DFT results

crystal & space group & method & mean distance from the Cl site to its 13 nearest neighbours [Å] \\
\hline
monoclinic Cl$_2$N$_2$NbW & Cm & PBE+D3(BJ) & 2.972 \\